Computed values

We ran r²SCAN+rVV10 on the reaction La-O + NH3 → La-NH2 + H-O of one molecule with one La-O bond in La2Si2O7 (amorphous) (at one 2.68 Å bond picked as typical, with the attacked La bonded to 7 O, and the leaving O to 1 Si and 3 La at angles of 88°, 102° and 105° to the bond, with the molecule beside it, before it reacts) (remark: a learned potential made the glass; other bonds change too) and found that its Bader charge of the attacked La is 2.20 e, its Bader charge of the leaving O is -1.53 e, its Bader charge of the molecule's N is -1.38 e and its Bader charge of the transferred H is 0.46 e.
We ran r²SCAN+rVV10 on the reaction La-O + HCl → La-Cl + H-O of one molecule with one La-O bond in amorphous LaAlO3 (at one 2.67 Å bond picked as typical, with the attacked La bonded to 7 O, and the leaving O to 1 Al and 3 La at angles of 100°, 102° and 103° to the bond, in the product) (remark: a learned potential made the glass; other bonds change too; the molecule falls apart with no barrier) and found that its Bader charge of the attacked La is 2.12 e, its Bader charge of the leaving O is -1.46 e, its Bader charge of the molecule's Cl is -0.76 e and its Bader charge of the transferred H is 0.61 e.